Simulation summary

According to r2SCAN+rVV10, a slab model of the orthorhombic Pca21 ZrO2 (011) surface (free-standing, 8 cation layers) (P ∥ c, Cl⁻(ads) on the P+ face and H⁺(ads) on the P− face, 1 of each per 38 Å² cell) (remark: not checked against measurements) has a polar displacement in the film's middle as a share of the bulk's (along the bulk's direction) of 107 %, a polar displacement of the cations relative to the anions in the film's middle (in-plane magnitude) of 0.218 Å and a polar displacement of the cations relative to the anions in the film's middle (toward the positive face) of 0.218 Å. According to r2SCAN+rVV10, a slab model of the orthorhombic Pca21 HfO2 (001) surface (free-standing, 4 cation layers) (polar axis: c, cell area: 26 Å², adsorbed H2O: 2 per face, H⁺ moved from positive to negative face: 1) (remark: not checked against measurements) has a polar displacement in the film's middle as a share of the bulk's (along the bulk's direction) of 107 %, a polar displacement of the cations relative to the anions in the film's middle (in-plane magnitude) of 0.008 Å and a polar displacement of the cations relative to the anions in the film's middle (toward the positive face) of 0.308 Å. At the r2SCAN+rVV10 level, a slab model of the orthorhombic Pca21 Hf0.5Zr0.5O2 (110) surface (free-standing, 10 cation layers) (c-axis polarization, alternating hafnium and zirconium planes, uncovered surfaces) (remark: not checked against measurements) shows a polar displacement in the film's middle as a share of the bulk's (along the bulk's direction) of 100 %, a polar displacement of the cations relative to the anions in the film's middle (in-plane magnitude) of 0.290 Å and a polar displacement of the cations relative to the anions in the film's middle (out-of-plane magnitude) of 0.000 Å.